Computed values

Q: What does DFT-HSE06 give for CdAg<sub>2</sub>GeS<sub>4</sub> in I-42m, tetragonal?
A: The calculated E<sub>g</sub> is 1.64 eV.
In experiments on CdAg2GeS4 (orthorhombic), the band gap is 2.32 eV.

Q: What does DFT-HSE06 give for Rb2UBr4F2 in C2/m?
A: The calculated E<sub>g</sub> is 3.42 eV.

Q: What does DFT-HSE06 give for PrBr<sub>2</sub>Cl in P2<sub>1</sub>/m, monoclinic (remark: 4f levels left out)?
A: The calculated E<sub>g</sub> is 4.68 eV.

Q: What does DFT-HSE06 give for alpha-CoSO<sub>4</sub>?
A: The calculated E<sub>g</sub> is 4.86 eV.

Q: What does DFT-r2SCAN give for ZnCoFeV in F-43m, cubic?
A: The calculated E<sub>g</sub> is 0.00 eV.

Q: What does DFT-HSE06 give for C<sub>12</sub>H<sub>14</sub>Cu<sub>3</sub>N<sub>16</sub>O<sub>6</sub> in P-1, triclinic?
A: The calculated E<sub>g</sub> is 2.52 eV.

Q: What does DFT-HSE06 give for MoMg<sub>2</sub>Li<sub>3</sub>O<sub>6</sub> in C2/m, monoclinic?
A: The calculated E<sub>g</sub> is 1.96 eV.

Q: What does DFT-HSE06 give for YAgO2 in Pnma?
A: The calculated E<sub>g</sub> is 2.94 eV.